| compound | system | method | remark | result |
|---|---|---|---|---|
| polar orthorhombic (Pca21) ZrO2 with Ge on 6.25% of the cation sites, with the dopants filling adjacent cation planes in turn, normal to the polar phase's b axis | stress-free, Zr30Ge2O64 cell, lowest unconstrained path found for polarization reversal in 32 formula units | r²SCAN+rVV10 | - | volume per cation site (at the transition state) 33.90 Å³; calculated band gap (at the transition state) 4.4 eV |
| Zn-substituted polar orthorhombic ZrO$_2$ with Zn on 3.12% of cation sites and 1.56% of the O sites vacant to compensate it | (001) film, ε$_{xx}$ = ε$_{yy}$ = 0%, single SQS cell (Zr$_{31}$ZnO$_{63}$) | r²SCAN+rVV10 | - | volume per cation site 33.91 Å³; mean polar displacement of the anions from their fluorite sites 0.272 Å; mean in-plane stress (positive if tensile) 0.0 GPa |
| monoclinic (P21/c) Hf0.5Zr0.5O2 with Ba on 3.12% of the cation sites and compensating vacancies on 1.56% of the O sites | clamped to the polar phase's (001) plane at 0% biaxial strain, in its own lowest orientation, one quasi-random Zr16Hf15BaO63 cell | r²SCAN+rVV10 | - | volume per cation site 34.66 Å³; mean in-plane stress (positive if tensile) -0.7 GPa |
| antipolar orthorhombic (Pbca) Hf$_{0.5}$Zr$_{0.5}$O$_2$ co-doped with 12.5 cat.% Ga and 12.5 cat.% Ta | no applied stress, one SQS realization with cell contents Hf$_{12}$Zr$_{12}$Ga$_4$Ta$_4$O$_{64}$ | r²SCAN+rVV10 | - | volume per cation site 32.32 Å³ |
| wurtzite Al$_{0.67}$Sc$_{0.33}$N with Mg on 12.5% of the cation sites and compensating vacancies on 4.17% of the N sites | zero stress, single Al$_{26}$Sc$_{16}$Mg$_6$N$_{46}$ SQS, lowest-energy unconstrained switching path found, 48 f.u. reversed | r²SCAN+rVV10 | - | volume per cation site (at the transition state) 23.37 Å³; c/a ratio (at the transition state) 1.410; calculated band gap (at the transition state) 1.1 eV |
| wurtzite GaN with Sc on 8.33% of the cation sites | stress-free, one quasi-random Ga44Sc4N48 cell | r²SCAN+rVV10 | - | volume per cation site 23.08 Å³; c/a ratio 1.619; mean internal parameter u 0.3784 |
| Si-doped polar orthorhombic HfO$_2$ (Pca2₁) with Si on 6.25% of cation sites | (111) film, ε$_{xx}$ = ε$_{yy}$ = +1%, single SQS cell (Hf$_{30}$Si$_2$O$_{64}$), lowest unconstrained switching pathway found, 32 f.u. switched | r²SCAN+rVV10 | the saddle is unconfirmed | volume per cation site (at the transition state) 32.98 Å³; calculated band gap (at the transition state) 5.0 eV |
| antipolar orthorhombic (Pbca) Hf0.5Zr0.5O2 with Nb on 12.5% of the cation sites and N on 6.25% of the anion sites | stress-free, one quasi-random Hf14Zr14Nb4O60N4 cell | r²SCAN+rVV10 | - | volume per cation site 33.00 Å³ |
| Sc-substituted polar orthorhombic HfO$_2$ with Sc on 6.25% of cation sites and 1.56% of the O sites vacant to compensate it | zero stress, single Hf$_{30}$Sc$_2$O$_{63}$ SQS, lowest-energy unconstrained switching path found, 32 f.u. reversed | r²SCAN+rVV10 | - | volume per cation site (at the transition state) 32.86 Å³; calculated band gap (at the transition state) 3.9 eV |
| Mg-substituted polar orthorhombic HfO$_2$ with Mg on 3.12% of cation sites and 1.56% of the O sites vacant to compensate it | (111) epitaxial film, biaxial strain of +2%, alloy modelled by one Hf$_{31}$MgO$_{63}$ SQS, spatially uniform switching where the spacer layers turn polar and the polar layers turn into spacers | r²SCAN+rVV10 | another path to the same state is lower | volume per cation site (at the transition state) 35.27 Å³; calculated band gap (at the transition state) 4.4 eV |
| Sc-substituted wurtzite AlN (8.33% cation-site substitution) | zero stress, single Al$_{44}$Sc$_4$N$_{48}$ SQS, lowest-energy unconstrained switching path found, 48 f.u. reversed | r²SCAN+rVV10 | - | volume per cation site (at the transition state) 21.71 Å³; c/a ratio (at the transition state) 1.602; calculated band gap (at the transition state) 4.2 eV |
| layered hexagonal (held flat) AlN with In on 4.17% of the cation sites | stress-free, one quasi-random Al46In2N48 cell | r²SCAN+rVV10 | - | volume per cation site 19.80 Å³; c/a ratio 1.265 |
| polar orthorhombic (Pca21) Hf0.5Zr0.5O2 with Al on 6.25% of the cation sites and compensating vacancies on 1.56% of the O sites | (001) film at -1% biaxial strain, one quasi-random Hf15Zr15Al2O63 cell, lowest unconstrained path found for polarization reversal in 32 formula units | r²SCAN+rVV10 | - | volume per cation site (at the transition state) 32.81 Å³; calculated band gap (at the transition state) 4.0 eV |
| tetragonal ZrO$_2$ (P42/nmc) | on a (001) polar-phase template at -1% epitaxial strain, each phase in its own minimum-energy orientation | r²SCAN+rVV10 | - | volume per cation site 33.33 Å³; mean in-plane stress (positive if tensile) -3.1 GPa |
| Sr-substituted polar orthorhombic Hf$_{0.5}$Zr$_{0.5}$O$_2$ with Sr on 6.25% of cation sites and 3.12% of the O sites vacant to compensate it | (001) film, ε$_{xx}$ = ε$_{yy}$ = -2%, single SQS cell (Hf$_{15}$Zr$_{15}$Sr$_2$O$_{62}$) | r²SCAN+rVV10 | - | volume per cation site 33.12 Å³; mean polar displacement of the anions from their fluorite sites 0.294 Å; mean in-plane stress (positive if tensile) -8.8 GPa |
| polar orthorhombic (Pca21) ZrO2 with Ni on 6.25% of the cation sites and compensating vacancies on 3.12% of the O sites | stress-free, one quasi-random Zr30Ni2O62 cell | r²SCAN+rVV10 | - | volume per cation site 33.80 Å³; mean polar displacement of the anions from their fluorite sites 0.231 Å; net spin moment of the cell (from a start with parallel spins) 4 μB |
| Ca-substituted polar orthorhombic ZrO$_2$ with Ca on 3.12% of cation sites and 1.56% of the O sites vacant to compensate it | (001) film, ε$_{xx}$ = ε$_{yy}$ = +1%, single SQS cell (Zr$_{31}$CaO$_{63}$) | r²SCAN+rVV10 | - | volume per cation site 34.54 Å³; mean polar displacement of the anions from their fluorite sites 0.266 Å; mean in-plane stress (positive if tensile) 4.1 GPa |
| Sc-substituted wurtzite AlN (16.7% cation-site substitution) | (0001) film, ε$_{xx}$ = ε$_{yy}$ = +2%, single SQS cell (Al$_{40}$Sc$_8$N$_{48}$), lowest unconstrained switching pathway found, 48 f.u. switched | r²SCAN+rVV10 | - | volume per cation site (at the transition state) 22.38 Å³; c/a ratio (at the transition state) 1.515; calculated band gap (at the transition state) 3.4 eV |
| Gd-substituted polar orthorhombic Hf$_{0.5}$Zr$_{0.5}$O$_2$ with Gd on 6.25% of cation sites and 1.56% of the O sites vacant to compensate it | (001) film, ε$_{xx}$ = ε$_{yy}$ = +3%, single SQS cell (Hf$_{15}$Zr$_{15}$Gd$_2$O$_{63}$), lowest unconstrained switching pathway found, 32 f.u. switched | r²SCAN+rVV10 | 4f levels left out | volume per cation site (at the transition state) 35.55 Å³; calculated band gap (at the transition state) 3.8 eV |
| AlN (wurtzite), Ca content 8.33% and Si content 8.33% of cation sites | (0001) film, ε$_{xx}$ = ε$_{yy}$ = +1%, single SQS cell (Al$_{40}$Ca$_4$Si$_4$N$_{48}$), lowest unconstrained switching pathway found, 48 f.u. switched | r²SCAN+rVV10 | - | volume per cation site (at the transition state) 21.99 Å³; c/a ratio (at the transition state) 1.591; calculated band gap (at the transition state) 3.3 eV |
| polar Pca2₁ phase of HfO$_2$ with 6.25 cat.% La and 6.25 cat.% Ta | zero stress, single Hf$_{28}$La$_2$Ta$_2$O$_{64}$ SQS, lowest-energy unconstrained switching path found, 32 f.u. reversed | r²SCAN+rVV10 | the saddle is unconfirmed | volume per cation site (at the transition state) 33.70 Å³; calculated band gap (at the transition state) 4.1 eV |
| antipolar orthorhombic (Pbca) ZrO$_2$ co-doped with 6.25 cat.% Gd and 6.25 cat.% Nb | no applied stress, one SQS realization with cell contents Zr$_{28}$Gd$_2$Nb$_2$O$_{64}$ | r²SCAN+rVV10 | - | volume per cation site 33.87 Å³ |
| Y-substituted wurtzite Al$_{0.67}$Sc$_{0.33}$N (2.08% cation-site substitution) | zero external stress, single Al$_{31}$Sc$_{16}$YN$_{48}$ SQS cell, concerted ferroelectric switching via layered hexagonal geometry | r²SCAN+rVV10 | - | volume per cation site (at the transition state) 22.29 Å³; c/a ratio (at the transition state) 1.292; calculated band gap (at the transition state) 1.9 eV |
| Cr-substituted polar orthorhombic Hf$_{0.5}$Zr$_{0.5}$O$_2$ with Cr on 12.5% of cation sites and 3.12% of the O sites vacant to compensate it | no applied stress, one SQS realization with cell contents Hf$_{14}$Zr$_{14}$Cr$_4$O$_{62}$ | r²SCAN+rVV10 | - | volume per cation site 33.09 Å³; mean polar displacement of the anions from their fluorite sites 0.237 Å; net spin moment of the cell (from a start with parallel spins) 12 μB |